* orthorhombic Pt6Cu5Ge in No. 65: r2SCAN electronic density of states at the Fermi level N(EF) 0.36 per eV per atom